DFT results

r²SCAN gives the O–vacancy complex (O_P–V_In) in zinc-blende InP (in its lowest form at each charge) a trace of the relaxation volume tensor for q = -2, E_F at the VBM of -33.5 Å³, a relaxation volume at charge -2, Fermi level at the bottom of the conduction band of -60.9 Å³, a strain derivative of the defect formation energy, dE_f/dε, for biaxial tension in the (001) plane, q = -2, E_F at the VBM of 130 meV/%, a lowest slope of formation energy vs. tensile strain among defect orientations, uniaxial stress along [110], charge -2, Fermi level at the valence band maximum of 43 meV/% and a max. dE_f/dε over orientations (uniaxial stress ∥ [110], tensile ε > 0, q = -2, E_F = E_VBM) of 86 meV/%.